{"compound": "Fr2Na3Cl5", "space_group": "C2/m", "method": "PET-MAD-S 1.6 (machine-learned potential)", "atomic volume [Å3/atom]": 31.2}
{"compound": "MnGaAl", "space_group": "P4_2/mmc, tetragonal", "method": "HSE06", "remark": "doubtful", "lowest optical phonon frequency at Γ (imaginary shown as negative) [cm-1]": 57.73}
{"compound": "Al3BP4", "space_group": "R3m, rhombohedral", "method": "r2SCAN", "atomic volume [Å3/atom]": 18.3}
{"compound": "Ca3Mg3Ge2O2", "space_group": "Fmm2, orthorhombic", "method": "TPSS", "calculated bandgap energy [eV]": 0.00}
{"compound": "MgNbZnNi", "space_group": "F-43m, cubic", "method": "PBEsol", "formation energy from the elements [eV/atom]": -0.05}
{"compound": "Ga6As5Sb", "space_group": "P3m1", "method": "M06-2X", "calculated bandgap energy [eV]": 3.17}
{"compound": "1T-TiS2", "system": "strained +2.4% in shear between [1-100] and [11-20]", "method": "LDA", "lowest optical phonon frequency at Γ (imaginary shown as negative) [cm-1]": 178.8}
{"compound": "ilmenite CdSnO3", "system": "-2.4% equibiaxial strain in (10-10)", "method": "r2SCAN", "total (electronic + ionic) dielectric constant": 11.0}
{"compound": "CdPt2In", "space_group": "Pmm2, orthorhombic", "method": "HSE06", "calculated bandgap energy [eV]": 0.00}
{"compound": "BaAgSi", "space_group": "P6_3/mmc, hexagonal", "system": "cell parameters taken from BaCuSi", "method": "r2SCAN", "DOS near E_F (about ±0.2 eV) [states/eV per atom]": 0.542, "ħω_p (directional average) [eV]": 4.786, "intraband plasma frequency ω_p (E ∥ ab) [eV]": 5.700, "Drude ħω_p (c-axis component) [eV]": 1.933, "orientationally averaged ρλ figure of merit [10⁻¹⁶ Ω m²]": 15.13, "basal-plane ρλ [10⁻¹⁶ Ω m²]": 11.15}
{"compound": "BaPt2Zn2", "space_group": "I4/mmm, tetragonal", "method": "PBEsol", "formation energy from the elements [eV/atom]": -0.59}
{"compound": "HfTe", "space_group": "P-6m2, hexagonal", "system": "external pressure of 8 GPa", "method": "rev-vdW-DF2", "atomic volume [Å3/atom]": 22.1}